Computed values

compound & theory & remark & segregation energy referenced to the identical defect in bulk NiSi (negative values favor segregation) [eV] \\
\hline
diffusion of the interstitial C along the (011) twin boundary in MnP-type NiSi & r²SCAN & not checked against measurements & -0.66 \\